Within DD-PBE0 on HSE06 geometries, the (Al_Zn–N_O) defect complex in ZnGaInO4 (#10) (Ga and Zn ordered in rows, charge +1, spin 1/2, on the O site with 2 Ga and 2 Zn at a mean 2.03 Å, about Cs symmetry, nucleus: Ga with 4 O at 1.87 to 2.17 Å and 1 N at 1.96 Å, 1.96 Å from the atom with the most spin, mean of 2 alike) (remark: the isotropic part lacks core polarization) is found to have an isotropic hyperfine parameter a(⁶⁹Ga) of -109 MHz and a b(⁶⁹Ga) (axial hf term, A∥ = a + 2b) of -1.52 MHz.

a single Co adatom on a pseudomorphic Co overlayer one atomic layer thick on Cu(100) was studied in DFT-PBEsol (remark: the added element's arrangement is assumed), where its shortest distance to an Co atom at the most stable adsorption site equals 2.26 Å, its adsorption height at the most stable site, measured from the clean surface's topmost atom equals 1.19 Å, its Bader partial charge at the energetically preferred site equals -0.03 e and its unsigned Hirshfeld spin moment of the adatom in its ground-state adsorption site equals 2.03 μ_B.

Within r²SCAN-D4//ωB97X-D3(BJ), the removal of one fluorine atom from an isolated MoF3Cl3 molecule to leave MoF2Cl3 (remark: not checked against measurements) is found to have a ΔE_diss(0 K) of 3.47 eV.

Within scalar-relativistic r²SCAN, a two-atom system of uncharged Na and Zn in free space (lowest electronic state found, classical scattering by the repulsive part of the potential, by centre-of-mass energy) (remark: not checked against measurements) is found to have a momentum-transport cross section for collisions at 100 eV of 2.79 Å², a momentum-transport cross section for collisions at 300 eV of 1.64 Å², a momentum-transport cross section for collisions at 1000 eV of 0.774 Å² and a momentum-transport cross section for collisions at 3000 eV of 0.354 Å².

An O atom (bonded to 1 In and 3 Zn; 2.66 Å from the defect) at an O vacancy holding two H (charge 0; as two H on metals; the missing O was bonded to 3 In and 1 Zn; nearest metals In at 2.1 Å, Zn at 2.1 Å, In at 2.2 Å, In at 2.6 Å and Zn at 2.9 Å) in indium zinc oxide (amorphous, 1 In per 3 Zn) was studied in DFT-r2SCAN (remark: such values missed their lab check; a learned potential made the glass), where its ¹⁷O quadrupolar coupling constant C_Q equals 3.67 MHz and its η_Q equals 0.54.

Si diffusion via vacancies in Ti3SiC2 (#194) (self-diffusion) was studied in RPBE on r²SCAN geometries (remark: not checked against measurements; activation energies built on it missed their lab check), where its migration energy in the (001) plane equals 0.66 eV.

Within PBE0-D3(BJ)//ωB97X-D3(BJ), the reactant complex of the gas-phase oxygen transfer RhCl(CO)2 + N2O → RhOCl(CO)2 + N2 (singlet) (remark: not checked against measurements) is found to have a relative enthalpy at 298 K (vs. separated reactants) of -61.4 kJ/mol.

The band of the Si-O stretch of OH bonded to Si (mixed with the motion of the slab's own bonds; the lower in wavenumber of 2 such; one mode per cell) at the reacting site before the step O-H* + SiMe3Cl → O-SiMe2Cl* + CH4 on a-SiO2 surface at a coverage of 4.1 OH/nm² (1.5 nm² cell) was studied in r²SCAN+rVV10 (remark: one small patch, and a learned potential made the glass; less sure, as it couples to atoms that were held), where its participation of the named motion in the band equals 60 %.

Within DFT-r2SCAN, an O_i center in AlAs is found to have an oxygen Bader net charge at a total defect charge of 0 of -1.43 e and an oxygen Bader net charge at a total defect charge of -2 of -1.79 e.

the Σ35 (513)[11-2] symmetric tilt grain boundary in bcc Ta was studied in DFT-r2SCAN (remark: not checked against measurements; may depend on the cell's size), where its work of separation W_sep to relaxed, clean crystal surfaces equals 4.08 J/m^2.

A surface Ru atom (bonded to 9 Ru, and to Cl of the adsorbate; 1.2 Å below the adsorbate-free surface's top heavy atom) beside intact adsorbed AlMe2Cl on Ru(0001)-(2×2) with 0.25 ML of O in hcp sites (coverage 0.99 per nm²) was studied in RPBE ΔSCF on r²SCAN+rVV10 geometries (remark: its lab check passed, but had no case like this), where its Ru 3d5/2 BE (vs. E_F, one-point calibration to experiment) equals 279.70 eV and its Ru 3d5/2 binding energy shift relative to the substrate peak equals -0.29 eV.

Within HSE06 ΔSCF on r²SCAN+rVV10 geometries, a Si atom (in ClSi; bonded to Cl, and to 3 Si of the surface) of reacted SiCl2 (split into ClSi (on Si) and Cl (on Si)) on clean Si(100)-p(2×2) with buckled dimers (coverage 0.85 per nm²) (remark: not checked against measurements; other products may be lower) is found to have a Si 2p3/2 BE shift from Si with 2 bonded Cl neighbors in SiCl2 vapor of -3.73 eV.

Al,F-codoped t-ZrO2 (P42/nmc) with 6.25% Al on the cation sublattice and 3.12% F on the anion sublattice (stress-free, one quasi-random Zr30Al2O62F2 cell) was studied in r²SCAN+rVV10 (remark: not checked against measurements), where its minimum pseudocubic lattice parameter equals 5.067 Å, its middle pseudocubic lattice parameter equals 5.071 Å and its maximum pseudocubic lattice parameter equals 5.209 Å.

Within DFT-HSE06, hexagonal SnNi3 (r2SCAN structure) is found to have a (ρ₀λ)_a, constant mean free path of 18.1 ×10⁻¹⁶ Ω m², a (ρ₀λ)_c, constant mean free path of 7.41 ×10⁻¹⁶ Ω m² and a resistivity scaling figure of merit ρλ (constant-λ approximation, from orientation-averaged σ) of 12.2 ×10⁻¹⁶ Ω m².

Within ωB97X-D3(BJ), gaseous GeH3(OMe)⁻ (doublet, anion of: methoxygermane) (remark: the ion is at best metastable) is found to have a zero-point energy E_ZP of 1.642 eV.

Pt on Ga's site in wurtzite GaN (P63mc) (net spin 1 μB at charge +2 and 2 μB at charge +1) was studied in DFT-r2SCAN (remark: from an extrapolated curve; such barriers missed their lab check, and real ones can be far lower), where its classical electron trapping barrier from configuration-coordinate potential energy curves, defect charge +2 before capture equals 2.38 eV.

the dissociation of adsorbed CH2CCHCCH into adsorbed CH2CCHCC and H on the Al/Ni-terminated NiAl(110) surface was studied in optB88-vdW//rev-vdW-DF2 (remark: not checked against measurements), where its reaction energy E_rxn, non-interacting separate adsorbates equals 0.19 eV.

A B_i center in AlN (with the pure elements as reservoirs) was studied in DFT-HSE06 (remark: a lower state may be missing; not checked against measurements), where its defect formation energy at mid-gap equals 5.27 eV, its lowest-formation-energy charge state at midgap equals 1 e, its formation energy at the VBM for charge state +3 equals -2.46 eV, its formation energy at the VBM for charge state +2 equals -0.16 eV, its formation energy at the VBM for charge state +1 equals 2.48 eV and its formation energy at the VBM for charge state 0 equals 6.46 eV.

the reaction Ta(CH3)* → Ta* + CH3* on Si-terminated TaSi2(10-12) was studied in optB88-vdW//rev-vdW-DF2 (remark: the same calculation in rev-vdW-DF2 missed its lab check; an earlier saddle may be higher; no saddle, and the path may rise further; the top lies below the separated reactants or products), where its barrier along the proposed path, relative to the adsorbed reactant equals 0.41 eV.

HfCl4 adsorbed on a full inhibitor layer of HCOOH (bound by HCOOH + OH* → CHO2* + H2O; 6.7 per nm²), less one molecule per cell, on amorphous HfO2 with 6.7×10¹⁴ OH/cm² (1.19 nm² cell) was studied in rev-vdW-DF2//r²SCAN+rVV10 (remark: not checked against measurements; one patch of a glass that a learned potential made), where its adsorption energy for molecular (undissociated) adsorption, negative if favourable equals -1.08 eV.

A Zn atom (neighbours O at 1.90, 1.90 and 1.95 Å; nearest metal Zn at 2.99 Å; 2.35 Å from the defect) at an O vacancy (charge +1; the missing O was bonded to 2 Ga and 1 Zn; nearest metals Ga at 1.8 Å, Zn at 2.4 Å, Ga at 3.0 Å, Ga at 3.1 Å and Ga at 3.2 Å) in gallium zinc oxide (amorphous, 2 Ga per 1 Zn) was studied in LAK on r²SCAN geometries (remark: not checked against measurements; a learned potential made the glass; the isotropic part lacks core polarization; this form is never the stable one in HSE06), where its isotropic ⁶⁷Zn hyperfine coupling constant equals 2.2 MHz, its ⁶⁷Zn hyperfine tensor eigenvalue closest to zero equals 0.5 MHz, its principal value of A(⁶⁷Zn) with the second-largest magnitude equals 1.4 MHz and its largest-magnitude principal value of the ⁶⁷Zn hyperfine tensor equals 4.6 MHz.

Within ωB97M-V//ωB97X-D3(BJ), the gas-phase ion-pair dissociation e⁻ + BiOF → BiF⁺ + O⁻ + e⁻ (remark: not checked against measurements) is found to have a thermodynamic threshold energy at 0 K of 10.34 eV.

An O atom (bonded to 2 In, 1 Ga and 1 Zn; 3.97 Å from the defect) at interstitial H (charge -1; as H on metal; nearest metals Ga at 1.7 Å, Ga at 1.8 Å, In at 2.7 Å, Zn at 3.0 Å and Ga at 3.3 Å) in amorphous In-Ga-Zn oxide (In:Ga:Zn = 2:1:2) was studied in LAK on r²SCAN geometries (remark: such values missed their lab check; a learned potential made the glass; usually not the lowest form at this charge), where its ¹⁷O quadrupolar coupling constant C_Q equals -2.03 MHz.

Within DFT-r2SCAN, the F_O defect in amorphous In2O3 (at an O site originally bonded to In at 2.17 Å, In at 2.18 Å, In at 2.29 Å, In at 2.37 Å, Fermi level at the conduction band minimum, against ½F2 and ½O2) (remark: a learned potential made the glass; not checked against measurements; one site in one model) is found to have a formation energy of the defect in the +1 charge state of -2.33 eV.

wurtzite Zn0.67Mg0.33O doped with 4.17% Ca on the cation sites (stress-free, one quasi-random Zn30Mg16Ca2O48 cell) was studied in DFT-HSE06 (remark: the same calculation in r2SCAN+rVV10 missed its lab check), where its ion-clamped dielectric constant perpendicular to c equals 3.31 and its electronic contribution-only relative permittivity ε_∞,33, 3 ∥ c equals 3.36.

the reaction W(Cp)* → W* + (Cp)* on W(110) was studied in RPBE//rev-vdW-DF2 (remark: no saddle, and the path may rise further), where its barrier along the proposed path, relative to the adsorbed reactant equals 0.87 eV.

The (V_Ge–F_i) defect complex in zinc blende Si0.5Ge0.5 (an ordered alloy, charge -1, spin 1, about Cs symmetry, nucleus: Si with 4 Ge at 2.40 to 2.42 Å, 2.42 Å from the atom with the most spin, mean of 2 alike, the higher in isotropic coupling's size of 2 such) was studied in DD-PBE0 on HSE06 geometries (remark: the isotropic part lacks core polarization), where its A_iso(²⁹Si) equals -11.5 MHz and its anisotropic HF interaction constant b for ²⁹Si (defined by A∥ = a + 2b) equals -2.66 MHz.

Ag4Lu (#87) (r2SCAN structure) was studied in DFT-HSE06, where its (ρ₀λ)_a, constant mean free path equals 16.5 ×10⁻¹⁶ Ω m², its (ρ₀λ)_c, constant mean free path equals 14.1 ×10⁻¹⁶ Ω m² and its resistivity scaling figure of merit ρλ (constant-λ approximation, from orientation-averaged σ) equals 15.6 ×10⁻¹⁶ Ω m².

A Pt atom (bonded to 4 P) of gaseous tetrakis(trifluorophosphine)platinum (Pt(PF3)4) (isolated molecule) was studied in PBEsol ΔSCF on r²SCAN+rVV10 geometries (remark: its lab check passed, but lacked some of these elements; its calibration, in a metal, may not carry over; less sure for a transition metal in a compound), where its Pt 4f7/2 core-electron binding energy (CEBE) relative to vacuum after calibration to a single measured line equals 80.27 eV.

the gas-phase reaction AsCl2(NHMe) → AsCl2 + NHMe was studied in a collision-limit estimate on ωB97M(2)//PBE0-D3(BJ) (remark: not checked against measurements), where its log10 of an upper bound on the high-pressure rate constant in s⁻¹ at 200 °C equals -12.0, its log10 of an upper bound on the high-pressure rate constant in s⁻¹ at 300 °C equals -6.6 and its log10 of an upper bound on the high-pressure rate constant in s⁻¹ at 400 °C equals -2.8.

Within DFT-r2SCAN, an O atom (bonded to 3 In and 1 Zn; 3.21 Å from the defect) at interstitial H (charge -1; as a hydroxyl; nearest metals Ga at 2.5 Å, In at 2.6 Å, In at 2.7 Å, Ga at 2.8 Å and In at 3.1 Å) in a-In–Ga–Zn–O with cation ratio In:Ga:Zn = 4:1:1 (remark: not checked against measurements; a learned potential made the glass; metals trap two of the electrons, and in HSE06 such forms are almost never as stable as charge +1; includes a lasting rearrangement of the glass; without the cell's charged background, about 0.2 eV higher per unit of positive charge; with the core hole its sign may differ) is found to have an O 1s binding energy shift without final-state effects, relative to the O average in the defect-free film of 0.03 eV and an O 1s binding energy shift in the initial-state approximation, relative to the same atom without the defect of -0.10 eV.

MoO2Br2* on H-precovered Mo(110), 10.7 H nm⁻² (1.12 nm² cell) was studied in rev-vdW-DF2 (remark: it may split as it lands), where its Bader net charge Q_ads equals -1.91 e, its work function shift upon adsorption equals 0.34 eV and its harmonic ν_max of the adsorbate equals 565 cm^-1.